{"compound": "aluminum tungsten nitride (AlWN3)", "space_group": "Pmc2_1, #26", "method": "DFT (r2SCAN)", "onset of the high-absorption region (α ≥ 10/μm) [eV]": 2.120, "reflectivity R(λ = 589 nm) [%]": 29.66, "index of refraction n for 589 nm light": 3.328, "optical extinction coefficient at a wavelength of 589 nm": 0.440, "index of refraction n for 193 nm light": 2.450, "optical extinction coefficient at a wavelength of 193 nm": 1.651}
{"compound": "inverse perovskite Sr3GeO", "space_group": "Pnma, #62", "system": "at 2 GPa", "method": "MN12-SX", "remark": "doubtful: the k-mesh, or the interpolation on it, may be too coarse", "onset of the high-absorption region (α ≥ 10/μm) [eV]": 1.096, "reflectivity R(λ = 589 nm) [%]": 34.68, "index of refraction n for 589 nm light": 3.552, "optical extinction coefficient at a wavelength of 589 nm": 1.014}
{"compound": "Ti2Al3InN6", "space_group": "P1", "method": "DFT (PBEsol)", "onset of the high-absorption region (α ≥ 10/μm) [eV]": 0.481, "reflectivity R(λ = 589 nm) [%]": 17.33, "index of refraction n for 589 nm light": 2.237, "optical extinction coefficient at a wavelength of 589 nm": 0.588, "index of refraction n for 193 nm light": 1.665, "optical extinction coefficient at a wavelength of 193 nm": 1.783}
{"compound": "BaCdO2", "space_group": "P4/nmm", "system": "on the lattice of BaZnO2", "method": "DFT (PBEsol)", "onset of the high-absorption region (α ≥ 10/μm) [eV]": 3.362, "reflectivity R(λ = 589 nm) [%]": 16.76, "index of refraction n for 589 nm light": 2.386, "optical extinction coefficient at a wavelength of 589 nm": 0.000, "index of refraction n for 193 nm light": 2.636, "optical extinction coefficient at a wavelength of 193 nm": 1.109}
{"compound": "copper aluminum tin selenide (CuAlSnSe4)", "space_group": "I-4, #82", "method": "DFT (PBEsol)", "onset of the high-absorption region (α ≥ 10/μm) [eV]": 1.310, "reflectivity R(λ = 589 nm) [%]": 27.88, "index of refraction n for 589 nm light": 3.093, "optical extinction coefficient at a wavelength of 589 nm": 0.634, "index of refraction n for 193 nm light": 1.726, "optical extinction coefficient at a wavelength of 193 nm": 2.193}
{"compound": "rhodium bismuth selenide (RhBiSe)", "space_group": "P2_13, #198", "system": "at 1.5 GPa", "method": "DFT (PBEsol)", "onset of the high-absorption region (α ≥ 10/μm) [eV]": 0.891, "reflectivity R(λ = 589 nm) [%]": 53.32, "index of refraction n for 589 nm light": 3.975, "optical extinction coefficient at a wavelength of 589 nm": 3.051, "index of refraction n for 193 nm light": 1.589, "optical extinction coefficient at a wavelength of 193 nm": 1.702}
{"compound": "Ba2OTe", "space_group": "P4/nmm, #129", "method": "DFT (PBEsol)", "onset of the high-absorption region (α ≥ 10/μm) [eV]": 2.711, "reflectivity R(λ = 589 nm) [%]": 22.48, "index of refraction n for 589 nm light": 2.796, "optical extinction coefficient at a wavelength of 589 nm": 0.137, "index of refraction n for 193 nm light": 1.698, "optical extinction coefficient at a wavelength of 193 nm": 1.935}
{"compound": "magnesium zirconium titanium oxide (Mg2ZrTiO6)", "space_group": "R3, #146", "system": "+3% biaxial strain in the (11-20) plane, other dimensions held", "method": "DFT (r2SCAN)", "onset of the high-absorption region (α ≥ 10/μm) [eV]": 4.115, "reflectivity R(λ = 589 nm) [%]": 13.93, "index of refraction n for 589 nm light": 2.191, "optical extinction coefficient at a wavelength of 589 nm": 0.000, "index of refraction n for 193 nm light": 2.217, "optical extinction coefficient at a wavelength of 193 nm": 1.207}
{"compound": "chromium tin oxide (CrSn2O6)", "space_group": "P4_2/mnm, #136", "method": "DFT (r2SCAN)", "onset of the high-absorption region (α ≥ 10/μm) [eV]": 1.497, "reflectivity R(λ = 589 nm) [%]": 12.77, "index of refraction n for 589 nm light": 1.975, "optical extinction coefficient at a wavelength of 589 nm": 0.453, "index of refraction n for 193 nm light": 1.951, "optical extinction coefficient at a wavelength of 193 nm": 1.167}
{"compound": "CsRbK2Sr4Bi4", "space_group": "I4mm, #107", "system": "+1.6% biaxial strain in the (001) plane", "method": "WC", "onset of the high-absorption region (α ≥ 10/μm) [eV]": 1.685, "reflectivity R(λ = 589 nm) [%]": 36.33, "index of refraction n for 589 nm light": 3.704, "optical extinction coefficient at a wavelength of 589 nm": 1.068, "index of refraction n for 193 nm light": 0.768, "optical extinction coefficient at a wavelength of 193 nm": 0.913}
{"compound": "Rb2SnH5F", "space_group": "I4mm, #107", "system": "+2.25% uniaxial strain along [100], other dimensions held", "method": "DD-r2SCANH", "onset of the high-absorption region (α ≥ 10/μm) [eV]": 7.008, "reflectivity R(λ = 589 nm) [%]": 5.241, "index of refraction n for 589 nm light": 1.594, "optical extinction coefficient at a wavelength of 589 nm": 0.000, "index of refraction n for 193 nm light": 1.902, "optical extinction coefficient at a wavelength of 193 nm": 0.063}
{"compound": "BaAg2SnSe3Te", "space_group": "P1, #1", "system": "-3% biaxial strain in the (001) plane", "method": "MS-B86bl", "onset of the high-absorption region (α ≥ 10/μm) [eV]": 1.726, "reflectivity R(λ = 589 nm) [%]": 28.28, "index of refraction n for 589 nm light": 3.190, "optical extinction coefficient at a wavelength of 589 nm": 0.485, "index of refraction n for 193 nm light": 1.541, "optical extinction coefficient at a wavelength of 193 nm": 1.949}
{"compound": "CdPb3SSe3", "space_group": "Amm2, #38", "system": "Amm2 order", "method": "DFT (r2SCAN)", "onset of the high-absorption region (α ≥ 10/μm) [eV]": 1.886, "reflectivity R(λ = 589 nm) [%]": 45.59, "index of refraction n for 589 nm light": 4.911, "optical extinction coefficient at a wavelength of 193 nm": 1.428}
{"compound": "ordered Hg0.6Zn0.4S", "space_group": "I-4m2, #119", "system": "on the lattice of Cd3Zn2S5", "method": "hybrid DFT (HSE06)", "onset of the high-absorption region (α ≥ 10/μm) [eV]": 2.747, "reflectivity R(λ = 589 nm) [%]": 22.80, "index of refraction n for 589 nm light": 2.775, "optical extinction coefficient at a wavelength of 589 nm": 0.357, "index of refraction n for 193 nm light": 2.736, "optical extinction coefficient at a wavelength of 193 nm": 1.041}
{"compound": "B2Al3InN6", "space_group": "P1, #1", "method": "DFT (PBEsol)", "onset of the high-absorption region (α ≥ 10/μm) [eV]": 3.840, "reflectivity R(λ = 589 nm) [%]": 18.02, "index of refraction n for 589 nm light": 2.475, "optical extinction coefficient at a wavelength of 589 nm": 0.000, "index of refraction n for 193 nm light": 2.729, "optical extinction coefficient at a wavelength of 193 nm": 1.092}
{"compound": "Au4ZrS4", "space_group": "I-42m", "method": "DFT (r2SCAN)", "onset of the high-absorption region (α ≥ 10/μm) [eV]": 1.983, "reflectivity R(λ = 589 nm) [%]": 33.87, "index of refraction n for 589 nm light": 3.647, "optical extinction coefficient at a wavelength of 589 nm": 0.681, "index of refraction n for 193 nm light": 2.094, "optical extinction coefficient at a wavelength of 193 nm": 1.395}
{"compound": "AuAl3In2Se8", "space_group": "P-4", "system": "on the lattice of AgAl3In2Se8", "method": "HSE12", "onset of the high-absorption region (α ≥ 10/μm) [eV]": 3.381, "reflectivity R(λ = 589 nm) [%]": 21.97, "index of refraction n for 589 nm light": 2.763, "optical extinction coefficient at a wavelength of 589 nm": 0.052, "index of refraction n for 193 nm light": 2.615, "optical extinction coefficient at a wavelength of 193 nm": 1.493}
{"compound": "Sb2STe2", "space_group": "P2/m", "system": "-1% uniaxial strain along [010]", "method": "rev-vdW-DF2", "onset of the high-absorption region (α ≥ 10/μm) [eV]": 0.790, "reflectivity R(λ = 589 nm) [%]": 70.44, "index of refraction n for 589 nm light": 4.218, "optical extinction coefficient at a wavelength of 589 nm": 5.463, "index of refraction n for 193 nm light": 1.297, "optical extinction coefficient at a wavelength of 193 nm": 1.430}
{"compound": "magnesium copper fluoride (MgCu2F8)", "space_group": "I422, #97", "method": "B3PW91", "onset of the high-absorption region (α ≥ 10/μm) [eV]": 4.053, "reflectivity R(λ = 589 nm) [%]": 7.652, "index of refraction n for 589 nm light": 1.765, "optical extinction coefficient at a wavelength of 589 nm": 0.000, "index of refraction n for 193 nm light": 2.186, "optical extinction coefficient at a wavelength of 193 nm": 1.352}
{"compound": "cubic perovskite PbSnO3", "space_group": "Pm-3m", "method": "DFT (r2SCAN)", "onset of the high-absorption region (α ≥ 10/μm) [eV]": 3.951, "reflectivity R(λ = 589 nm) [%]": 17.59, "index of refraction n for 589 nm light": 2.445, "optical extinction coefficient at a wavelength of 589 nm": 0.000, "index of refraction n for 193 nm light": 2.166, "optical extinction coefficient at a wavelength of 193 nm": 1.843}
{"compound": "MoSe2", "space_group": "P-6m2", "system": "at 0.5 GPa", "method": "mTASK", "onset of the high-absorption region (α ≥ 10/μm) [eV]": 1.909, "reflectivity R(λ = 589 nm) [%]": 35.65, "index of refraction n for 589 nm light": 3.858, "optical extinction coefficient at a wavelength of 589 nm": 0.617, "index of refraction n for 193 nm light": 1.776, "optical extinction coefficient at a wavelength of 193 nm": 2.231, "experiment": "MoSe2 (2H, P63/mmc) at ambient pressure: refractive index = 4.8 (at 630 nm, Kramers-Kronig reflectivity)"}
{"compound": "Sc4In3N7", "space_group": "I4/mmm", "system": "at 3 GPa", "method": "DFT (PBEsol)", "onset of the high-absorption region (α ≥ 10/μm) [eV]": 2.580, "reflectivity R(λ = 589 nm) [%]": 30.16, "index of refraction n for 589 nm light": 3.388, "optical extinction coefficient at a wavelength of 589 nm": 0.387, "index of refraction n for 193 nm light": 2.636, "optical extinction coefficient at a wavelength of 193 nm": 1.690}
{"compound": "rubidium aluminum sulfide (RbAlS2)", "space_group": "C2/c, #15", "method": "DFT (r2SCAN)", "onset of the high-absorption region (α ≥ 10/μm) [eV]": 5.050, "reflectivity R(λ = 589 nm) [%]": 10.74, "index of refraction n for 589 nm light": 1.975, "optical extinction coefficient at a wavelength of 589 nm": 0.000, "index of refraction n for 193 nm light": 2.732, "optical extinction coefficient at a wavelength of 193 nm": 1.050}
{"compound": "hafnium tin oxide (HfSn3O8)", "space_group": "P422, #89", "method": "hybrid DFT (HSE06)", "onset of the high-absorption region (α ≥ 10/μm) [eV]": 4.876, "reflectivity R(λ = 589 nm) [%]": 11.66, "index of refraction n for 589 nm light": 2.037, "optical extinction coefficient at a wavelength of 589 nm": 0.000, "index of refraction n for 193 nm light": 2.373, "optical extinction coefficient at a wavelength of 193 nm": 0.443}
{"compound": "Sr2AgO2I", "space_group": "R-3m, #166", "system": "on the lattice of Sr2AgO2Br", "method": "DFT (PBEsol)", "onset of the high-absorption region (α ≥ 10/μm) [eV]": 3.107, "reflectivity R(λ = 589 nm) [%]": 16.42, "index of refraction n for 589 nm light": 2.363, "optical extinction coefficient at a wavelength of 589 nm": 0.000, "index of refraction n for 193 nm light": 2.351, "optical extinction coefficient at a wavelength of 193 nm": 1.096}
{"compound": "pyrochlore Lu2Pt2O7", "method": "mTASK", "onset of the high-absorption region (α ≥ 10/μm) [eV]": 3.507, "reflectivity R(λ = 589 nm) [%]": 19.66, "index of refraction n for 589 nm light": 2.593, "optical extinction coefficient at a wavelength of 589 nm": 0.000, "index of refraction n for 193 nm light": 1.752, "optical extinction coefficient at a wavelength of 193 nm": 1.330}
{"compound": "SnSiO3", "space_group": "Cmcm, #63", "method": "hybrid DFT (HSE06)", "onset of the high-absorption region (α ≥ 10/μm) [eV]": 0.553, "reflectivity R(λ = 589 nm) [%]": 13.00, "index of refraction n for 589 nm light": 0.845, "optical extinction coefficient at a wavelength of 589 nm": 0.694, "index of refraction n for 193 nm light": 2.136, "optical extinction coefficient at a wavelength of 193 nm": 0.965}
{"compound": "As2SSe2", "space_group": "C2/m, #12", "method": "r2SCAN+D4", "remark": "doubtful", "onset of the high-absorption region (α ≥ 10/μm) [eV]": 1.285}
{"compound": "chalcopyrite MgSiP2", "method": "MVS", "onset of the high-absorption region (α ≥ 10/μm) [eV]": 3.346, "reflectivity R(λ = 589 nm) [%]": 24.82, "index of refraction n for 589 nm light": 2.985, "optical extinction coefficient at a wavelength of 589 nm": 0.001, "index of refraction n for 193 nm light": 1.942, "optical extinction coefficient at a wavelength of 193 nm": 2.583}
{"compound": "Sb2Te3", "space_group": "I41md", "system": "on the lattice of In2Te3", "method": "DFT (PBEsol)", "onset of the high-absorption region (α ≥ 10/μm) [eV]": 0.589, "reflectivity R(λ = 589 nm) [%]": 45.10, "index of refraction n for 589 nm light": 3.504, "optical extinction coefficient at a wavelength of 589 nm": 2.290, "index of refraction n for 193 nm light": 1.068, "optical extinction coefficient at a wavelength of 193 nm": 1.550, "experiment": "unstrained Sb2Te3 (trigonal, R-3m): refractive index = 9"}
{"compound": "NaHSe", "space_group": "Ama2", "method": "r2SCAN+D3(BJ)", "remark": "doubtful: it relaxed to a cell whose proportions differ from the given one's by over 8%", "onset of the high-absorption region (α ≥ 10/μm) [eV]": 4.651, "reflectivity R(λ = 589 nm) [%]": 10.11, "index of refraction n for 589 nm light": 1.932, "optical extinction coefficient at a wavelength of 589 nm": 0.000, "index of refraction n for 193 nm light": 2.258, "optical extinction coefficient at a wavelength of 193 nm": 1.138}
{"compound": "rubidium scandium gallium fluoride (RbScGaF7)", "space_group": "Immm, #71", "method": "DFT (r2SCAN)", "onset of the high-absorption region (α ≥ 10/μm) [eV]": 7.375, "reflectivity R(λ = 589 nm) [%]": 4.349, "index of refraction n for 589 nm light": 1.527, "optical extinction coefficient at a wavelength of 589 nm": 0.000, "index of refraction n for 193 nm light": 1.753, "optical extinction coefficient at a wavelength of 193 nm": 0.004}